Sc6Mg5Ge (Cmmm) by r²SCAN → average QTAIM charge of Sc 0.99 e, average QTAIM charge of Ge -2.69 e
double perovskite Sr2CuIrO6 by r2SCAN+U → average QTAIM charge of Sr 1.64 e, average QTAIM charge of Cu 1.28 e, average QTAIM charge of Ir 2.23 e, average QTAIM charge of O -1.13 e
FrCaAsO4 (P2_1/m) by r²SCAN → average QTAIM charge of Fr 0.90 e, average QTAIM charge of Ca 1.63 e, average QTAIM charge of As 2.73 e, average QTAIM charge of O -1.32 e
Ag3Br3Cl2 (Cm) by r2SCAN+rVV10 → average QTAIM charge of Ag 0.67 e, average QTAIM charge of Br -0.33 e, average QTAIM charge of Cl -0.51 e
HfCr2Al4 (I4/mmm) by r²SCAN → average QTAIM charge of Hf 1.03 e, average QTAIM charge of Cr -0.13 e, average QTAIM charge of Al -0.19 e
Na6Mn2V4O15 (P2/c) by r2SCAN+U → average QTAIM charge of Na 0.89 e, average QTAIM charge of Mn 1.62 e, average QTAIM charge of V 2.25 e, average QTAIM charge of O -1.17 e
Nb2NiRh3 (Cmmm) by r²SCAN → average QTAIM charge of Nb 1.32 e, average QTAIM charge of Ni -0.23 e, average QTAIM charge of Rh -0.80 e
NiPtBi4 (P2_1/c) by r2SCAN+rVV10 → average QTAIM charge of Ni -0.24 e, average QTAIM charge of Pt -0.85 e, average QTAIM charge of Bi 0.27 e
MgPu2Br6 (C2/m) by r2SCAN+rVV10 → average QTAIM charge of Mg 1.72 e, average QTAIM charge of Pu 1.39 e, average QTAIM charge of Br -0.75 e
BaSc2Bi2S (P4/mmm) by r2SCAN+rVV10 → average QTAIM charge of Ba 1.37 e, average QTAIM charge of Sc 1.54 e, average QTAIM charge of Bi -1.44 e, average QTAIM charge of S -1.57 e
YMgAuGa (F-43m) by r²SCAN → average QTAIM charge of Y 1.62 e, average QTAIM charge of Mg 1.56 e, average QTAIM charge of Au -1.94 e, average QTAIM charge of Ga -1.24 e
CdAl2Cl8 (Pc) by r2SCAN+rVV10 → average QTAIM charge of Cd 1.24 e, average QTAIM charge of Al 2.46 e, average QTAIM charge of Cl -0.77 e
K2TlLaF8 (P2/m) by r²SCAN → average QTAIM charge of K 0.90 e, average QTAIM charge of Tl 1.96 e, average QTAIM charge of La 2.37 e, average QTAIM charge of F -0.77 e
BaIrGe2 (Cmcm) by r²SCAN → average QTAIM charge of Ba 1.24 e, average QTAIM charge of Ir -1.17 e, average QTAIM charge of Ge -0.03 e
MgZrRhPd (F-43m) by r²SCAN → average QTAIM charge of Mg 1.57 e, average QTAIM charge of Zr 1.67 e, average QTAIM charge of Rh -1.76 e, average QTAIM charge of Pd -1.48 e
Mn2P (dimanganese phosphide) (P4/nmm) by r²SCAN → average QTAIM charge of Mn 0.64 e, average QTAIM charge of P -1.27 e